Computed values

crystal & space group & case & functional & remark & substitution energy E$_{sub}$ [eV] \\
\hline
D03 Cu$_3$Al & - & point defect $\mathrm{Rh_{Cu}}$ (next to 8 Cu), on 1 of 24 sublattice sites & r2SCAN & doubtful & -0.66 \\
scheelite-type YVO$_4$ & I4$_1$/a, tetragonal & point defect $\mathrm{Gd_{Y}}$, on 1 of 4 sublattice sites & HSE06 & - & 0.32 \\
La2Y2Lu2O9 & P-3m1 & Sc substituting for Y, 1 in 6 & PBEsol & - & 0.52 \\
Cu$_3$SbTe$_4$ & Pmn2$_1$, orthorhombic & point defect $\mathrm{Bi_{Sb}}$, on 1 of 4 sublattice sites & SCAN+rVV10 & doubtful: it includes the strain energy of another functional's geometry & 0.00 \\
PtAl$_8$ & I4/mmm, tetragonal & point defect $\mathrm{Ir_{Pt}}$, on 1 of 8 sublattice sites & HSE06 & doubtful: it includes the strain energy of another functional's geometry & 0.10 \\
Ta$_2$Mo$_2$Se$_5$Te$_3$ & P3m1, trigonal & point defect $\mathrm{Bi_{Te}}$ (site 1 of 3), on 1 of 9 sublattice sites & rVV10 & - & 1.12 \\
Pd9NiIn2 & P4/mmm & Fe substituting for Pd (site 3 of 4), 1 in 18 & TM & doubtful: it includes the strain energy of another functional's geometry & 0.70 \\
Pd$_5$GaP & P4/mmm, tetragonal & point defect $\mathrm{Zn_{Ga}}$, on 1 of 4 sublattice sites & PET-OMat-S (machine-learned potential) & - & 0.38 \\
Cs$_2$LiIrBr$_6$ & P-3m1, trigonal & point defect $\mathrm{Se_{Br}}$, on 1 of 18 sublattice sites & HSE06 & - & 1.76 \\
TaSn$_3$S$_8$ & P2/m, monoclinic & point defect $\mathrm{Cl_{S}}$ (site 1 of 4), on 1 of 16 sublattice sites & optB88-vdW & doubtful: it includes the strain energy of another functional's geometry & -0.48 \\
CdSiP$_2$ & I-42d, tetragonal & point defect $\mathrm{Se_{Si}}$, on 1 of 8 sublattice sites & PET-OMat-S (machine-learned potential) & - & 2.82 \\
Ta$_6$Mo & R-3m, rhombohedral & point defect $\mathrm{Nb_{Ta}}$ (next to 3 Mo and 11 Ta), on 1 of 24 sublattice sites & HSE06 & - & 0.08 \\
MgLaAu4Zn2 & R-3m & lithium atom occupying a magnesium lattice site, sublattice concentration 1/4 & r2SCAN & doubtful & -0.01 \\
Sc$_5$Ge$_3$ & P6$_3$/mcm, hexagonal & point defect $\mathrm{Lu_{Sc}}$ (8-fold site), on 1 of 20 sublattice sites & PBEsol & - & 0.31 \\
In$_2$Ga$_5$As$_2$Sb$_5$ & Imm2, orthorhombic & point defect $\mathrm{Te_{As}}$, on 1 of 4 sublattice sites & optB86b-vdW & doubtful: it includes the strain energy of another functional's geometry & 0.18 \\
TiCu$_2$Al & Fm-3m, cubic & point defect $\mathrm{Cr_{Cu}}$, on 1 of 16 sublattice sites & SOGGA & - & 0.66 \\